Simulation summary

Ca2LaPt9 in No. 166 | DFT-r2SCAN | mean net atomic charge of Ca from Bader analysis: 1.43 e | mean net atomic charge of La from Bader analysis: 1.76 e | mean net atomic charge of Pt from Bader analysis: -0.51 e